Simulation summary

According to r2SCAN+SOC, Ba$_{4}$PdSeI$_{2}$ (P2/m) has a DOS within ~0.4 eV of E$_{F}$ of 0.685 states/eV per atom.
According to SOGGA, a N atom occupying an O lattice site (N$_{\mathrm{O}}$) in anti-CdI2-type dititanium oxide (25% N) (remark: doubtful: the average over energy may be far from the value at the Fermi level itself, and can even change the other way) has a DOS within ~0.4 eV of E$_{F}$ of 0.537 states/eV per atom.
According to GGA-PBEsol, a Sn atom occupying an In lattice site (Sn$_{\mathrm{In}}$) (site 3 of 3) in Au$_{5}$Ag$_{6}$In$_{3}$ (P3m1) (16.7% Sn) has a DOS within ~0.4 eV of E$_{F}$ of 0.294 states/eV per atom.
According to GGA-PBEsol, a W atom occupying a Cu lattice site (W$_{\mathrm{Cu}}$) in orthorhombic SrCuO$_{2}$ (25% W) has a DOS within ~0.4 eV of E$_{F}$ of 0.200 states/eV per atom.
At the vdW-DF3-opt2 level, Mg$_{3}$PdAl$_{3}$Sn$_{2}$ (P$\bar{6}$2m) shows a DOS within ~0.4 eV of E$_{F}$ of 0.290 states/eV per atom.
According to r²SCAN, a Ta atom occupying a Zr lattice site (Ta$_{\mathrm{Zr}}$) in ZrZn$_{3}$ (Pm$\bar{3}$m) (1 in 8) has a DOS within ~0.4 eV of E$_{F}$ of 0.574 states/eV per atom.
At the HSE level, the neutral Se vacancy (V$_{\mathrm{Se}}$) (next to 1 Sn and 2 Ti) in TiSn$_{2}$PtSe$_{8}$ (P2/m) (24-atom cell) shows a DOS within ~0.4 eV of E$_{F}$ of 0.074 states/eV per atom.
According to HSE, Ag substituting for Pd (site 3 of 4) in Pd9NiIn2 (P4/mmm) (1 in 18) (remark: doubtful: the cells may be in different spin or electronic states, so their differences needn't come from the stated change) has a DOS within ~0.4 eV of E$_{F}$ of 0.400 states/eV per atom, a spin polarization P close to the Fermi level of -23.67 % and a M$_{tot}$ per cell of 4.84 μB.
According to HSE, a neutral Ba vacancy in Ba2TiNbO6 (Fm-3m) (40-atom cell) has a DOS within ~0.4 eV of E$_{F}$ of 0.159 states/eV per atom.
At the GGA-PBEsol level, a Cu atom occupying a Pd lattice site (Cu$_{\mathrm{Pd}}$) (site 4 of 4) in TaPd$_{3}$ (P2$_{1}$/m) (1 in 24) shows a DOS within ~0.4 eV of E$_{F}$ of 0.438 states/eV per atom.
According to BEEF-vdW, WPd4 (I4/m) has a DOS within ~0.4 eV of E$_{F}$ of 0.730 states/eV per atom.
At the r²SCAN level, CaNb$_{11}$Au$_{4}$ (Immm) (close pair) shows a DOS within ~0.4 eV of E$_{F}$ of 0.994 states/eV per atom and an E(pair) − E(isolated defects) of -0.413 eV.
According to rev-vdW-DF2, Pd2TeSeI4 (Pm, no. 6) has a DOS within ~0.4 eV of E$_{F}$ of 0.283 states/eV per atom and a PdTeI$_{2}$–PdSeI$_{2}$ mixing energy (P21/m endmembers as reference) of 5.791 meV per atom.
At the LDA level, AlSb (Cmcm) shows a DOS within ~0.4 eV of E$_{F}$ of 0.305 states/eV per atom.
At the LDA level, cubic niobium-tin shows a DOS within ~0.4 eV of E$_{F}$ of 1.161 states/eV per atom.
According to HSE, RbIn4 (I4/mmm) has a DOS within ~0.4 eV of E$_{F}$ of 0.302 states/eV per atom.